Computed values

When the (001) surface of Ir2NiO6 in No. 136 (18.5 Å slab) is calculated with SevenNet-l3i5 (machine-learned potential), the surface formation energy is 1.55 J m⁻².
When the (0001) surface of Mn3Sn in No. 194 (4.2 Å slab) is calculated with PET-OMat-S (machine-learned potential), the surface formation energy is 1.20 J m⁻².
When the (010) surface of ordered CuTe0.5Se1.5 in No. 9 (11.4 Å slab) is calculated with HSE12 (remark: doubtful: it includes the strain energy of another functional's geometry), the surface formation energy is 0.17 J m⁻².
When the (100) surface of Pd2SnP in No. 62 (13.8 Å slab) is calculated with HSE06 (remark: doubtful: it includes the strain energy of another functional's geometry), the surface formation energy is 0.98 J m⁻².
When the (11-20) surface of RhNiCu2 in No. 166 (6.4 Å slab) is calculated with PBEsol, the surface formation energy is 2.28 J m⁻².
We ran r2SCAN+SOC on the (010) surface of Sc6SeS5 in No. 12 (16.5 Å slab) (remark: doubtful: it includes the strain energy of another functional's geometry) and found that its surface formation energy is 1.14 J m⁻².
When the (010) surface of Sc2ZrCoCu2Al3 in No. 38 (17.0 Å slab) is calculated with r2SCAN, the surface formation energy is 1.62 J m⁻².
We ran HSE12s on the (100) surface of Ru2CuAl3 in No. 129 (4.2 Å slab) (remark: doubtful: it includes the strain energy of another functional's geometry) and found that its surface formation energy is 2.10 J m⁻².
When the (110) surface of Ta5Mo4Co in No. 123 (4.5 Å slab) is calculated with PBEsol, the surface formation energy is 2.87 J m⁻².
When the (010) surface of SrZrSe3 in No. 62 (7.9 Å slab) is calculated with PET-OMAD-S (machine-learned potential), the surface formation energy is 0.59 J m⁻².
We ran r2SCAN on the (010) surface of Pb6S2SeTe3 in C2/m (19.7 Å film) and found that its surface formation energy is 0.37 J m⁻².
When the (100) surface of Rb2AsOF5 in No. 107 (8.9 Å slab) is calculated with r2SCAN, the surface formation energy is 0.19 J m⁻².
We ran PET-OMat-S (machine-learned potential) on the (11-20) surface of TaMo6 in No. 148 (17.6 Å slab) and found that its surface formation energy is 2.98 J m⁻².
We ran HSE06 on the (100) surface of CsCdInP2 in No. 12 (20.5 Å slab) and found that its surface formation energy is 0.24 J m⁻².
When the (0001) surface of Pt3Te2 in No. 155 (10.6 Å slab) is calculated with SCAN+rVV10 (remark: doubtful: it includes the strain energy of another functional's geometry), the surface formation energy is 1.22 J m⁻².
We ran optB86b-vdW on the (10-10) surface of AuIn in P63/mmc (14.9 Å film) (remark: doubtful: it includes the strain energy of another functional's geometry) and found that its surface formation energy is 0.77 J m⁻².